At the RPBE on r2SCAN+rVV10 geometries level, one iridium atom on an unsupported InSe monolayer with one selenium vacancy on the upper side (remark: not checked against measurements; a trap on the path costs more to leave; from below, a trap on the path costs more to leave) shows a crossing barrier from the upper face to the lower face, with the landed adatom as initial state of 1.12 eV and a through-sheet diffusion barrier from below, starting at the landing site of 0.65 eV.
At the r2SCAN+rVV10 level, one Fe atom on free-standing pristine monolayer 1T-PtS2 (remark: not checked against measurements; a trap on the path costs more to leave; assumes that the spin changes freely) shows an energy barrier for passing through the monolayer from the landing site of 0.92 eV.
According to RPBE on r2SCAN+rVV10 geometries, one Al atom on free-standing monolayer 1T-PtS2 with two S vacancies, one in each face and as close as they can be (remark: not checked against measurements; the empty opening is metastable; a trap on the path costs more to leave; leaving the opening costs more) has an energy barrier for passing through the monolayer from the landing site of 0.51 eV.
According to rev-vdW-DF2 on r2SCAN+rVV10 geometries, 1T-ZrS2 monolayer, free-standing, with adjacent upper-face and lower-face S vacancies at minimum separation and one Pd atom (remark: not checked against measurements; the empty opening is metastable) has an energy barrier for passing through the monolayer from the landing site of 1.01 eV.
According to rev-vdW-DF2, single Zr atom on freestanding pristine monolayer TaS2 in the 1H phase (remark: not checked against measurements) has an energy barrier for passing through the monolayer from the landing site of 3.92 eV.
According to RPBE on r2SCAN+rVV10 geometries, one Ag atom on free-standing monolayer 1H-MoS2 with three empty S columns about one ring (remark: not checked against measurements; assumes that the spin changes freely) has an energy barrier for passing through the monolayer from the landing site of 2.99 eV.
According to RPBE on r2SCAN+rVV10 geometries, lone vanadium atom on a free-standing one-layer 1H-MoS2 membrane with one missing S atom in the top face (remark: not checked against measurements) has a crossing barrier from the upper face to the lower face, with the landed adatom as initial state of 3.40 eV and a through-sheet diffusion barrier from below, starting at the landing site of 1.98 eV.
At the rev-vdW-DF2 on r2SCAN+rVV10 geometries level, single Sn atom on free-standing monolayer 1H-MoS2 with a single Mo vacancy (remark: not checked against measurements; a trap on the path costs more to leave; leaving the opening costs more) shows an energy barrier for passing through the monolayer from the landing site of 0.67 eV.
According to r2SCAN+rVV10, lone cadmium adatom on suspended monolayer graphene with a carbon monovacancy (remark: not checked against measurements) has an energy barrier for passing through the monolayer from the landing site of 4.11 eV.
At the r2SCAN+rVV10 level, 1T-HfSe2 monolayer, free-standing, with adjacent upper-face and lower-face Se vacancies at minimum separation and one In atom (remark: not checked against measurements; may not be converged; the empty opening is metastable) shows an energy barrier for passing through the monolayer from the landing site of 0.74 eV.
At the HSE06+rVV10 on r2SCAN+rVV10 geometries level, one Cr atom on free-standing monolayer h-BN with a four-atom hole (one N and its three neighbours) whose 6 rim atoms are replaced by O (remark: not checked against measurements) shows an energy barrier for passing through the monolayer from the landing site of 0.55 eV.
At the r2SCAN+rVV10 level, Li/1H-MoTe2 free-standing monolayer with one Te2 double vacancy, both Te atoms of a column removed (one Li atom) (remark: not checked against measurements) shows an energy barrier for passing through the monolayer from the landing site of 1.56 eV.
According to HSE06+rVV10 on r2SCAN+rVV10 geometries, 1T-TiS2 monolayer, free-standing, with adjacent upper-face and lower-face S vacancies at minimum separation and one In atom (remark: not checked against measurements; the empty opening is metastable; assumes that the spin changes freely) has an energy barrier for passing through the monolayer from the landing site of 1.72 eV.
At the RPBE on r2SCAN+rVV10 geometries level, lone aluminum adatom on suspended monolayer 1H-WS2 with one W and three of its coordinating S atoms missing, cut from the upper surface (remark: not checked against measurements; leaving the opening costs more) shows a crossing barrier from the upper face to the lower face, with the landed adatom as initial state of 1.50 eV and a through-sheet diffusion barrier from below, starting at the landing site of 0.01 eV.
At the r2SCAN+rVV10 level, one Co atom on free-standing pristine graphene, at 6% biaxial tension (remark: not checked against measurements) shows an energy barrier for passing through the monolayer from the landing site of 2.41 eV.
At the RPBE on r2SCAN+rVV10 geometries level, one Cr atom on a free-standing octahedral (1T) HfSe2 monolayer missing one Se atom from its upper face (remark: not checked against measurements; may not be converged; assumes that the spin changes freely) shows a crossing barrier from the upper face to the lower face, with the landed adatom as initial state of 1.43 eV and a through-sheet diffusion barrier from below, starting at the landing site of 1.09 eV.
At the rev-vdW-DF2 on r2SCAN+rVV10 geometries level, one Li atom on a free-standing pristine PtSe2 monolayer with the octahedral 1T structure (remark: not checked against measurements) shows an energy barrier for passing through the monolayer from the landing site of 1.72 eV.
According to RPBE on r2SCAN+rVV10 geometries, lone Bi atom on a substrate-free pristine GaSe single layer (remark: not checked against measurements; assumes that the spin changes freely) has an energy barrier for passing through the monolayer from the landing site of 2.62 eV.
At the RPBE on r2SCAN+rVV10 geometries level, lone gold atom on a free-standing one-layer 1H-MoSe2 membrane with one missing Se atom in the top face (remark: not checked against measurements) shows a crossing barrier from the upper face to the lower face, with the landed adatom as initial state of 5.01 eV and a through-sheet diffusion barrier from below, starting at the landing site of 3.30 eV.
According to HSE06+rVV10 on r2SCAN+rVV10 geometries, 1T-PtSe2 monolayer, free-standing, with adjacent upper-face and lower-face Se vacancies at minimum separation and one Ru atom (remark: not checked against measurements; leaving the opening costs more) has an energy barrier for passing through the monolayer from the landing site of 1.44 eV.
At the HSE06+rVV10 on r2SCAN+rVV10 geometries level, one Mo atom on free-standing monolayer 1H-MoTe2 with two Te vacancies, one in each face and as close as they can be (remark: not checked against measurements; the top is a crossing of two electronic states; leaving the opening costs more) shows an energy barrier for passing through the monolayer from the landing site of 0.83 eV.
According to r2SCAN+rVV10, one titanium atom on an unsupported GaSe monolayer with one selenium vacancy on the upper side (remark: not checked against measurements; may not be converged; a trap on the path costs more to leave; from below, a trap on the path costs more to leave; leaving the opening costs more) has a crossing barrier from the upper face to the lower face, with the landed adatom as initial state of 1.26 eV and a through-sheet diffusion barrier from below, starting at the landing site of 0.12 eV.
At the r2SCAN+rVV10 level, one Mn atom on free-standing monolayer 1H-MoTe2 with two Te vacancies, one in each face and as close as they can be (remark: not checked against measurements; a trap on the path costs more to leave; assumes that the spin changes freely; leaving the opening costs more) shows an energy barrier for passing through the monolayer from the landing site of 0.75 eV.
According to HSE06+rVV10 on r2SCAN+rVV10 geometries, one Cs atom on free-standing monolayer h-BN with a single B vacancy (remark: not checked against measurements) has an energy barrier for passing through the monolayer from the landing site of 8.25 eV.
According to RPBE on r2SCAN+rVV10 geometries, one Rh atom on free-standing monolayer InSe with one Se vacancy in the upper face (remark: not checked against measurements; a trap on the path costs more to leave; from below, a trap on the path costs more to leave) has a crossing barrier from the upper face to the lower face, with the landed adatom as initial state of 0.92 eV and a through-sheet diffusion barrier from below, starting at the landing site of 0.11 eV.
At the r2SCAN+rVV10 level, one Pt atom on free-standing monolayer h-BN with a single B vacancy, at 2% biaxial tension (remark: not checked against measurements; leaving the opening costs more) shows an energy barrier for passing through the monolayer from the landing site of 1.06 eV.
At the r2SCAN+rVV10 level, one Pd atom on suspended graphene with a H-saturated double vacancy, each of its 4 edge atoms bearing one H (remark: not checked against measurements) shows an energy barrier for passing through the monolayer from the landing site of 1.10 eV.
According to r2SCAN+rVV10, Bi single atom on free-standing graphene with a V_C defect whose 3 nearest-neighbour atoms are substituted by N (remark: not checked against measurements; assumes that the spin changes freely) has an energy barrier for passing through the monolayer from the landing site of 5.64 eV.
According to HSE06+rVV10 on r2SCAN+rVV10 geometries, one Ga atom on a free-standing octahedral (1T) PtS2 monolayer missing one S atom from its upper face (remark: not checked against measurements; a trap on the path costs more to leave; from below, a trap on the path costs more to leave) has a crossing barrier from the upper face to the lower face, with the landed adatom as initial state of 1.39 eV and a through-sheet diffusion barrier from below, starting at the landing site of 1.08 eV.
At the r2SCAN+rVV10 level, a lone sodium (Na) atom on free-standing pristine monolayer 1H-MoS2, lattice stretched 6% in both in-plane directions (remark: not checked against measurements) shows an energy barrier for passing through the monolayer from the landing site of 4.37 eV.
According to HSE06+rVV10 on r2SCAN+rVV10 geometries, a lone ruthenium (Ru) atom on free-standing pristine monolayer 1H-WSe2, lattice stretched 6% in both in-plane directions (remark: not checked against measurements; a trap on the path costs more to leave) has an energy barrier for passing through the monolayer from the landing site of 0.14 eV.
According to rev-vdW-DF2 on r2SCAN+rVV10 geometries, single Rh atom on unsupported 1H-phase MoS2 monolayer with one substitutional O at an upper-face S site (remark: not checked against measurements) has a crossing barrier from the upper face to the lower face, with the landed adatom as initial state of 3.32 eV and a through-sheet diffusion barrier from below, starting at the landing site of 3.70 eV.